Simulation summary

Within r2SCAN meta-GGA, an O atom (bonded to 1 In, 1 Ga and 1 Zn; 3.46 Å from the defect) at an O vacancy holding two H (charge 0; as two H on metals; the missing O was bonded to 2 In and 1 Ga; nearest metals Ga at 1.9 Å, In at 2.0 Å, In at 2.5 Å, Zn at 3.1 Å and Ga at 3.4 Å) in amorphous InGaZnO4 (cooled at 3 K/ps) (remark: such values missed their lab check; a learned potential made the glass) is found to have a quadrupole coupling C_Q of ¹⁷O of 3.45 MHz and a field-gradient asymmetry η of 0.79.